Formula	Space group	System	Theory	Calculated energy gap between occupied and unoccupied states [eV]
Mo2SSe2Te	P3m1	neutral Se vacancy (site 2 of 2), 24-atom cell	PBEsol	0.000
TiSn2Se6	P-3m1	neutral F in an interstitial position (F_i), 36-atom cell	r²SCAN+rVV10	0.000
ordered WS1.5Se0.5	P3m1	N replacing S (N_S) (site 2 of 3), 1 in 12	PBE	0.000
In3Ga2AlAs6	P3m1	neutral In monovacancy (V_In) (site 3 of 3), 36-atom cell	r2SCAN	0.000
Ga3Al4As4Sb3	Cm	Sn replacing Al (Sn_Al) (site 3 of 4), 1 in 12	PBEsol	0.000
GaAlInN3	P3m1	C substituting for N (next to 3 Ga and 3 In), 16.7% C	PBE	0.000
PbSnO2	Pmm2	neutral O monovacancy (V_O) (next to 1 Pb and 3 Sn), 24-atom cell	rVV10	0.164
SnPb3SSe2Te	Pmmm	neutral Se monovacancy (V_Se), 32-atom cell	PBE	0.000